crystal & case & method & energy cost of deforming the sheet [eV] \\
\hline
one antimony atom on an unsupported 1T-phase SnS$_{2}$ monolayer with one sulfur vacancy on the upper side & at the saddle point for penetration through the sheet & r2SCAN+rVV10 & 2.61 \\